β-Ga2O3, vacancy on the O sublattice adjacent to Ca substituting for Ga, charge +3, spin 1, on the Ga site with 4 O at a mean 1.84 Å and the O site with 3 Ga at a mean 1.91 Å, about C1 symmetry, nucleus: Ca with 5 O at 2.09 to 2.50 Å, part of the defect, 2.37 Å from the atom with the most spin by DD-PBE0 on HSE06 geometries (remark: the isotropic part lacks core polarization) => ⁴³Ca Fermi-contact hyperfine constant 2.88 MHz, anisotropic ⁴³Ca hyperfine constant b (A∥ = a + 2b) 0.06 MHz